Calculated properties

| crystal | functional | shortest distance across the interface [Å] | interface dipole barrier [eV] |
|---|---|---|---|
| Fm-3m Pt(100) on P42/m PdS(001) | r²SCAN+rVV10 | 2.24 | 0.478 |
| SnSe(010) [Cmcm] with a C11b TaNi<sub>2</sub>(001) overlayer | r²SCAN+rVV10 | 2.57 | 1.09 |
| SiC(110) [F-43m] with a fcc Cu(110) overlayer | r²SCAN+rVV10 | 2.08 | -0.683 |
| tetragonal BaAu<sub>2</sub>O<sub>4</sub>(110) with a face-centered cubic Au(111) overlayer | r²SCAN+rVV10 | 2.11 | -0.451 |
| hexagonal MoS<sub>2</sub>(0001) with a tetragonal CoSn<sub>2</sub>(100) overlayer | r²SCAN+rVV10 | 3.02 | -0.369 |
| Cu2ZnGeS4 (001) with an AlB2-type YSi2 (10-11) overlayer | r²SCAN+rVV10 | 2.29 | -0.266 |
| cubic ZnTe(110) with an α-Ta(110) overlayer | r²SCAN+rVV10 | 2.65 | 0.905 |
| rhombohedral Bi<sub>2</sub>Te<sub>3</sub>(0001) with a cubic TiRu(111) overlayer | r²SCAN+rVV10 | 2.77 | -0.0657 |
| orthorhombic CaCl<sub>2</sub>(100) with a hexagonal YSi<sub>2</sub>(10-10) overlayer | r²SCAN+rVV10 | 2.77 | -0.666 |
| monoclinic B<sub>4</sub>C(010) with a hexagonal YCu<sub>5</sub>(10-10) overlayer | r²SCAN+rVV10 | 2.01 | -1.61 |
| tetragonal PbClF(001) with a tetragonal NbRu(111) overlayer, fit 2 | r²SCAN+rVV10 | 2.47 | -0.120 |
| rhombohedral BaTiF<sub>6</sub>(10-10) with a tetragonal MoSi<sub>2</sub>(001) overlayer | r²SCAN+rVV10 | 1.77 | 0.0957 |
| C2 Ni5Ge3(100) on F-43m BP(110), fit 4 | r²SCAN+rVV10 | 2.02 | -0.513 |
| Pm-3m LaMg(110) on I-42d MgSiAs2(110), fit 2 | r²SCAN+rVV10 | 2.82 | -0.979 |
| monoclinic MgV<sub>2</sub>O<sub>6</sub>(001) with a tetragonal MoO<sub>2</sub>(100) overlayer, fit 2 | r²SCAN+rVV10 | 1.86 | 0.953 |
| HfO<sub>2</sub>(010) [Pbca] with a bct In(001) overlayer | r²SCAN+rVV10 | 2.25 | -0.164 |